compound	space group	case	method	remark	electron work function [eV]
AlCu	-	thin (001)-oriented layer, slab thickness of about 13 Å, indexed in the ordered cell, Cu atoms nearest the surface replaced with Au	LDA	-	4.97
hexagonal Na3Bi	P63/mmc	(0001) surface, 5.6 Å film	HSE06	doubtful	3.78